Crystal  Space group  Case  Method  Remark  Result
Ba2Ge  Pnma  -  r2SCAN  -  net magnetization 0.00 μB per atom
FeTc3O12  R-3c  -  r2SCAN  -  largest altermagnetic band splitting 0.04 eV; E(lowest non-altermagnetic order) − E(lowest altermagnetic order) 1.8 meV per magnetic atom
NiPd6Zn2Tl  P4/nmm  -  r2SCAN  -  mass density 11.60 g/cc; ΔE vs. competing phases 31 meV/atom; atomisation energy per atom 3.76 eV per atom; electronic density of states at the Fermi level N(EF) 0.40 per eV per atom
BaGaSi  P-6m2  -  r2SCAN+rVV10  -  mass density 4.93 g/cc; ΔE vs. competing phases -11 meV/atom; atomisation energy per atom 3.93 eV per atom; electronic density of states at the Fermi level N(EF) 0.40 per eV per atom
Sc2(SeO3)3  P63/m  -  r2SCAN+rVV10  -  mass density 3.69 g/cc; ΔE vs. competing phases -16 meV/atom; atomisation energy per atom 4.99 eV per atom
SrMg2FeH8  P-3m1  no spin  r2SCAN  -  shear modulus μ 48.3 GPa; Young's modulus 113 GPa
BrF  Cmc21  -  r2SCAN+rVV10  -  formation energy -0.47 eV per atom
Li3Ru5Si2  R-3m  -  r2SCAN  -  maximum local magnetic moment 1.04 μ_B; magnetisation μ0M 0.00 T; abs((N_↑ − N_↓)/(N_↑ + N_↓)) at EF 0.0 %; ferromagnetic stabilization energy relative to the lowest competing magnetic order -4 meV per magnetic atom
Sc2CF2 MXene  P-3m1  -  PBE  -  net magnetization 0.00 μB per atom
C15 ScCo2  -  -  r2SCAN  -  maximum local magnetic moment 1.53 μ_B; magnetisation μ0M 0.60 T; abs((N_↑ − N_↓)/(N_↑ + N_↓)) at EF 61 %; ferromagnetic stabilization energy relative to the lowest competing magnetic order 72 meV per magnetic atom
monoclinic Rb2KScF6  -  -  r2SCAN  -  formation energy -3.57 eV per atom
PrMg3  Fm-3m  -  r2SCAN  4f moments left out  net magnetization 0.00 μB per atom
LuPtP  P-62m  -  r2SCAN  -  average volume per atom 17.1 A^3/atom
Sr2TmNbO6  Imm2  -  r2SCAN  -  average volume per atom 14.2 A^3/atom
Ti4V2Cu3  I4/mmm  -  PBE  -  net magnetization 0.00 μB per atom
ThP2  Pnma  -  r2SCAN  -  mass density 7.70 g/cc; atomisation energy per atom 5.29 eV per atom; electronic density of states at the Fermi level N(EF) 0.413 per eV per atom